DFT results

compound	space group	system	functional	result
In2O3	C2/m	on the lattice of Sc2O3	r²SCAN	mean distance to the nearest neighbour 2.077 Å; mean distance from the In site to its first shell of neighbours 2.162 Å
Ga6N5P	P31m	on the lattice of Al6N5P	r²SCAN	mean distance to the nearest neighbour 1.933 Å; mean distance from the Ga site to its first shell of neighbours 1.924 Å